Calculated properties

Compound  Case  Theory  Remark  Initial-state O 1s binding-energy shift (relative to its element's mean in the defect-free film) [eV]  Initial-state O 1s binding-energy shift (relative to the same atom without the defect) [eV]
InGaZnO4 in the amorphous state  O atom (of a hydroxyl; neighbours Ga at 1.92 Å (which has 4 O), In at 2.22 Å (6 O); H at 0.975 Å; 0.97 Å from the defect) at interstitial H (charge -1; as a hydroxyl; nearest metals Ga at 2.4 Å, Zn at 2.7 Å, In at 2.7 Å, Ga at 2.9 Å and Ga at 3.0 Å)  r2SCAN meta-GGA  not checked against measurements; a learned potential made the glass; metals trap two of the electrons, and in HSE06 such forms are almost never as stable as charge +1; includes a lasting rearrangement of the glass; without the cell's charged background, about 0.2 eV higher per unit of positive charge; with the core hole its sign may differ  0.84  0.60